DFT results

| formula | system | method | remark | result |
|---|---|---|---|---|
| formation of C* and O* from CO* on Ru(10-15) already covered by 8.9 CO per nm² | A = 1.35 nm² | optB88-vdW//rev-vdW-DF2 | the same calculation in rev-vdW-DF2 missed its lab check on clean surfaces' barriers; the layer rearranges into a higher form than its reference, and a lower one may exist; the search may have missed a lower arrangement of the layer | activation energy from the adsorbed reactant 1.12 eV; reverse activation barrier from the separately adsorbed products 0.99 eV; ΔΔE_TS (covered − clean, each vs. gas phase) 0.75 eV |
| the reaction CH3C(O)NCH* → CH3C(O)NC* + H* on Rh(111) | - | optB88-vdW//rev-vdW-DF2 | the same calculation in rev-vdW-DF2 missed its lab check; the saddle has no imaginary mode on a rigid slab | activation energy from the adsorbed reactant 0.48 eV |
| reaction Ta(N(CH3)2)* → Ta(CH3NCH2)* + H* on Al-terminated Al3Ta(110) | - | optB88-vdW//rev-vdW-DF2 | the same calculation in rev-vdW-DF2 missed its lab check; the barrier may be too low, as DFT didn't follow the whole path | activation energy from the adsorbed reactant 0.48 eV |
| the reaction CH3CH* → CH2CH* + H* on Si-terminated tetragonal MoSi2(112) | - | optB88-vdW//rev-vdW-DF2 | the same calculation in rev-vdW-DF2 missed its lab check | activation energy from the adsorbed reactant 1.16 eV |
| loss of a C atom from CCCCC* to the Mo(321) surface, leaving CCCC* + C* | - | optB88-vdW//rev-vdW-DF2 | the same calculation in rev-vdW-DF2 missed its lab check | activation energy from the adsorbed reactant 0.73 eV |
| the reaction Ni(PF3)* → Ni* + PF3* on Ni/Si-terminated NiSi(111) | - | rev-vdW-DF2 | this method missed its lab check | activation energy from the adsorbed reactant 0.94 eV |
| the reaction SiI3* → SiI2* + I* on Si-terminated C54-TiSi2(111) | - | optB88-vdW//rev-vdW-DF2 | the same calculation in rev-vdW-DF2 missed its lab check | activation energy from the adsorbed reactant 0.07 eV |
| SiClCH2CHCH2 dissociation into CH2CHCH2 and SiCl on the Si-terminated (011) surface of PtSi (lattice axes b < a < c) | - | rev-vdW-DF2 | this method missed its lab check; the barrier may be far too high, as the path may not begin at the reactant's lowest pose | activation energy from the adsorbed reactant 0.63 eV |